Sc2Pd9Au [P4/mmm]
functional: DFT-r2SCAN
calculated band gap: 0.00 eV

CaTi2O4-type MgAl2O4
functional: GW (G0W0 from r²SCAN)
calculated band gap: 8.73 eV